{"formula": "Si0.5Ge0.5(100)-2×1 passivated with one chlorine atom per dimer atom", "case": "one impact of a neutral 35 eV Ar atom, incident along the normal, aimed at a point 0.1 Å from the highest Si atom, on a line that passes 0.64 Å from Cl 1.9 Å above the top and 0.10 Å from Si at the top, slab at 0 K, depths below the host's highest atom, negative above it", "xc": "r²SCAN molecular dynamics", "remark": "one trajectory, not a mean", "rise in potential energy 1 fs into the simulation [eV]": -0.01, "rise in potential energy 6 fs into the simulation [eV]": 0.07, "rise in potential energy 11 fs into the simulation [eV]": 1.00, "rise in potential energy 16.2 fs into the simulation [eV]": 6.56, "rise in potential energy 22.6 fs into the simulation [eV]": 15.54, "rise in potential energy 24.4 fs into the simulation [eV]": 13.97}
{"formula": "(2×1)-reconstructed silicon (100) surface with one fluorine atom bonded to each dimer atom", "case": "one impact of a neutral 25 eV Ne atom, incident along the normal, aimed at a point 0.1 Å from the highest Si atom, on a line that passes 0.59 Å from F 1.5 Å above the top and 0.10 Å from Si at the top, slab at 0 K, depths below the host's highest atom, negative above it", "xc": "r²SCAN molecular dynamics", "remark": "one trajectory, not a mean", "rise in potential energy 200.4 fs into the simulation [eV]": 13.25, "rise in potential energy 407.8 fs into the simulation [eV]": 8.82}
{"formula": "O-modified Al(110) (4.4 O nm⁻² added to the bare surface)", "case": "recoil ejection of AlO from the surface, kick along the outward normal to the group AlO as a whole with ligands that it shared with its neighbours, which has 1 Al-Al, 3 Al-O and 1 O-Al bonds to the surface and whose Al lies 0.94 Å below the highest atom, 0.90 nm² cell at 0 K, one trajectory after a recoil of 11.85 eV", "xc": "r²SCAN molecular dynamics", "rise in potential energy 7.54 fs into the simulation [eV]": 1.70, "rise in potential energy 16.08 fs into the simulation [eV]": 4.50, "rise in potential energy 26.17 fs into the simulation [eV]": 6.61, "rise in potential energy 40.06 fs into the simulation [eV]": 7.34, "rise in potential energy 62.56 fs into the simulation [eV]": 6.55, "rise in potential energy 83.57 fs into the simulation [eV]": 7.98}
{"formula": "hydroxylated monoclinic HfO2(-111) surface carrying 2.3 terminal and 2.3 bridging OH per nm², modified by F substitution of OH at 3.1 per nm²", "case": "recoil ejection of HfF from the surface, kick along the outward normal to the group HfF as a whole with ligands that it shared with its neighbours, which has 6 Hf-O and 1 F-Hf bonds to the surface and whose Hf lies 2.01 Å below the highest atom, 1.31 nm² cell at 0 K, one trajectory after a recoil of 20.18 eV", "xc": "r²SCAN molecular dynamics", "remark": "may be off, as the trajectory didn't conserve energy well", "rise in potential energy 135.95 fs into the simulation [eV]": 12.96, "rise in potential energy 177.26 fs into the simulation [eV]": 13.72, "rise in potential energy 242.12 fs into the simulation [eV]": 15.10, "rise in potential energy 305.22 fs into the simulation [eV]": 13.78, "rise in potential energy 385.5 fs into the simulation [eV]": 14.26}
{"formula": "rearranged amorphous Al2O3 with F", "case": "one impact of a neutral 50 eV Ar atom, incident along the normal, aimed at a point 0.1 Å from the highest Al atom, on a line that passes 0.84 Å from F 1.3 Å above the top and 0.10 Å from Al at the top, slab at 0 K, depths below the host's highest atom, negative above it", "xc": "r²SCAN molecular dynamics", "remark": "one trajectory, not a mean; a learned potential made the glass", "rise in potential energy 36.5 fs into the simulation [eV]": 11.57, "rise in potential energy 51.8 fs into the simulation [eV]": 20.04, "rise in potential energy 70.7 fs into the simulation [eV]": 26.80, "rise in potential energy 116 fs into the simulation [eV]": 24.87, "rise in potential energy 138 fs into the simulation [eV]": 25.99, "rise in potential energy 178.2 fs into the simulation [eV]": 24.02}
{"formula": "initially bare TiN(100), then modified (N replaced by 3 Cl: 2.8 per nm²)", "case": "recoil ejection of TiCl from the surface, kick along the outward normal to the group TiCl as a whole with ligands that it shared with its neighbours, which has 1 Ti-N, 3 Ti-Cl and 1 Cl-Ti bonds to the surface and whose Ti lies 0.48 Å below the highest atom, 0.71 nm² cell at 0 K, one trajectory after a recoil of 10.74 eV", "xc": "r²SCAN molecular dynamics", "rise in potential energy 10.28 fs into the simulation [eV]": 1.15, "rise in potential energy 21.52 fs into the simulation [eV]": 2.12, "rise in potential energy 32.94 fs into the simulation [eV]": 2.77, "rise in potential energy 46.29 fs into the simulation [eV]": 3.45, "rise in potential energy 59.53 fs into the simulation [eV]": 4.19, "rise in potential energy 74.53 fs into the simulation [eV]": 4.85}
{"formula": "initially clean asymmetric-dimer Ge(100)-p(2×2) with Cl added to a coverage of 3.1 × 10¹⁴ atoms/cm²", "case": "recoil ejection of GeCl from the surface, kick along the outward normal to the group GeCl as a whole, which has 3 Ge-Ge bonds to the surface and whose Ge lies 2.03 Å below the highest atom, 1.28 nm² cell at 0 K, one trajectory after a recoil of 6.1 eV", "xc": "r²SCAN molecular dynamics", "rise in potential energy 16.24 fs into the simulation [eV]": 0.74, "rise in potential energy 33.82 fs into the simulation [eV]": 2.15, "rise in potential energy 57.56 fs into the simulation [eV]": 3.14, "rise in potential energy 82.61 fs into the simulation [eV]": 3.55, "rise in potential energy 109.41 fs into the simulation [eV]": 3.90, "rise in potential energy 145.13 fs into the simulation [eV]": 4.30}
{"formula": "Cl-covered GaN(0001), θ = 0.75 per top Ga atom", "case": "one impact of a neutral 25 eV Xe atom, incident along the normal, on a line that passes 1.42 Å from Cl 1.8 Å above the top and 0.16 Å from Ga 0.1 Å below the top, slab at 0 K, depths below the host's highest atom, negative above it", "xc": "r²SCAN molecular dynamics", "remark": "one trajectory, not a mean", "rise in potential energy 78.9 fs into the simulation [eV]": 8.71, "rise in potential energy 87.4 fs into the simulation [eV]": 11.08, "rise in potential energy 154.3 fs into the simulation [eV]": 15.04, "rise in potential energy 275 fs into the simulation [eV]": 9.75, "rise in potential energy 381.7 fs into the simulation [eV]": 8.37, "rise in potential energy 440.6 fs into the simulation [eV]": 6.52}
{"formula": "bare rutile SnO2(110)", "case": "recoil ejection of O from the surface, kick 50° from the outward normal at a random open azimuth to the O atom, which has 2 O-Sn bonds to the surface and is outermost, 1.29 nm² cell at 0 K, one trajectory after a recoil of 7.515 eV", "xc": "r²SCAN molecular dynamics", "rise in potential energy 9.06 fs into the simulation [eV]": 2.33, "rise in potential energy 20.76 fs into the simulation [eV]": 4.26, "rise in potential energy 39.56 fs into the simulation [eV]": 5.35, "rise in potential energy 63.69 fs into the simulation [eV]": 5.41, "rise in potential energy 93.25 fs into the simulation [eV]": 5.47}
{"formula": "(10-10) facet of wurtzite-structure ZnO, bare before replacement of O by 2 Cl at 4.5 nm⁻²", "case": "recoil ejection of ZnCl from the surface, kick along the outward normal to the group ZnCl as a whole with ligands that it shared with its neighbours, which has 1 Zn-O, 2 Zn-Cl and 1 Cl-Zn bonds to the surface and whose Zn lies 1.23 Å below the highest atom, 1.34 nm² cell at 0 K, one trajectory after a recoil of 9.182 eV", "xc": "r²SCAN molecular dynamics", "remark": "may be off, as the trajectory didn't conserve energy well", "rise in potential energy 108.59 fs into the simulation [eV]": 4.43, "rise in potential energy 135.1 fs into the simulation [eV]": 4.17, "rise in potential energy 186.58 fs into the simulation [eV]": 5.00, "rise in potential energy 240.42 fs into the simulation [eV]": 5.25, "rise in potential energy 303.41 fs into the simulation [eV]": 5.71}
{"formula": "bare W(110)", "case": "one impact of a neutral 25 eV Xe atom, incident along the normal, aimed at a point 0.1 Å from the highest W atom, on a line that passes 0.10 Å from W at the top and 1.48 Å from W 2.1 Å below the top, slab at 0 K, depths below the host's highest atom, negative above it", "xc": "r²SCAN molecular dynamics", "remark": "one trajectory, not a mean", "rise in potential energy 76.6 fs into the simulation [eV]": 9.87, "rise in potential energy 111.5 fs into the simulation [eV]": 13.01, "rise in potential energy 147.4 fs into the simulation [eV]": 15.52, "rise in potential energy 183.4 fs into the simulation [eV]": 16.79, "rise in potential energy 225.4 fs into the simulation [eV]": 11.60, "rise in potential energy 393.4 fs into the simulation [eV]": 9.62}
{"formula": "clean (111)-oriented copper surface", "case": "one impact of a neutral 25 eV Ar atom, incident along the normal, on a line that passes 1.39 Å from Cu at the top and 1.43 Å from Cu at the top, slab at 0 K, depths below the host's highest atom, negative above it", "xc": "r²SCAN molecular dynamics", "remark": "one trajectory, not a mean", "rise in potential energy 528 fs into the simulation [eV]": 6.72}
{"formula": "single layer of WS2", "case": "one impact of a neutral 15 eV Ar atom, incident along the normal, aimed at a point 0.1 Å from the highest W atom, on a line that passes 1.77 Å from S at the top and 1.80 Å from S at the top, slab at 0 K, depths below the host's highest atom, negative above it", "xc": "r²SCAN molecular dynamics", "remark": "one trajectory, not a mean", "rise in potential energy 74.4 fs into the simulation [eV]": 8.80, "rise in potential energy 90.5 fs into the simulation [eV]": 8.07, "rise in potential energy 103.9 fs into the simulation [eV]": 4.87, "rise in potential energy 116.7 fs into the simulation [eV]": 2.36, "rise in potential energy 160.5 fs into the simulation [eV]": 4.30, "rise in potential energy 499.6 fs into the simulation [eV]": 5.71}
{"formula": "fluorinated bixbyite In2O3(111), with 10.1 F per nm²", "case": "recoil ejection of F from the surface, kick along the outward normal to the F atom, which has 2 F-In bonds to the surface and lies 0.39 Å below the highest atom, 1.78 nm² cell at 0 K, one trajectory after a recoil of 5.52 eV", "xc": "r²SCAN molecular dynamics", "rise in potential energy 7.39 fs into the simulation [eV]": 0.88, "rise in potential energy 15.84 fs into the simulation [eV]": 2.24, "rise in potential energy 24.3 fs into the simulation [eV]": 3.16, "rise in potential energy 36.74 fs into the simulation [eV]": 3.83, "rise in potential energy 51.71 fs into the simulation [eV]": 4.11, "rise in potential energy 68.7 fs into the simulation [eV]": 4.16}
{"formula": "OH-bearing amorphous InGaZnO4 in reconstructed form, with HF added at 3.4 per nm²", "case": "recoil ejection of Zn from the surface, kick along the outward normal to the Zn atom, which has 3 Zn-O and 1 Zn-F bonds to the surface and lies 1.29 Å below the highest atom, 1.16 nm² cell at 0 K, one trajectory after a recoil of 10.38 eV", "xc": "r²SCAN molecular dynamics", "remark": "may be off, as the trajectory didn't conserve energy well; a learned potential made the glass", "rise in potential energy 194.8 fs into the simulation [eV]": 8.05, "rise in potential energy 221.8 fs into the simulation [eV]": 7.37, "rise in potential energy 251.83 fs into the simulation [eV]": 6.60, "rise in potential energy 285.1 fs into the simulation [eV]": 7.01}
{"formula": "clean MgO(100) after replacing O with 2 F at 0.7 nm⁻²", "case": "recoil ejection of F from the surface, kick along the outward normal to the F atom, which has 5 F-Mg bonds to the surface and lies 1.86 Å below the highest atom, 1.41 nm² cell at 0 K, one trajectory after a recoil of 15.3 eV", "xc": "r²SCAN molecular dynamics", "rise in potential energy 40.03 fs into the simulation [eV]": 7.36, "rise in potential energy 48.05 fs into the simulation [eV]": 8.09, "rise in potential energy 57.7 fs into the simulation [eV]": 8.57}